Calculated properties

RaCsCl3 (Pnma, No. 62) by r2SCAN+rVV10 → net spin moment 0.00 Bohr magnetons per atom
Ti3MnN4 (R-3m, No. 166) by r²SCAN → net spin moment 0.00 Bohr magnetons per atom
Li4CrMn2P3 (Cmme) by r²SCAN → net spin moment 0.00 Bohr magnetons per atom
RbCoCrF6 (C2/m) by r2SCAN+U → net spin moment 0.00 Bohr magnetons per atom
Al5Ga2Ni6 (P4/mmm, No. 123) by r²SCAN → net spin moment 0.00 Bohr magnetons per atom
Mn3Se4 (I-42m, No. 121) by r²SCAN → net spin moment 1.86 Bohr magnetons per atom
Ag2RuNbO6 (C2) by r²SCAN → net spin moment 0.00 Bohr magnetons per atom
Co5Fe4Ti (P4/m, No. 83) by r²SCAN → net spin moment 2.02 Bohr magnetons per atom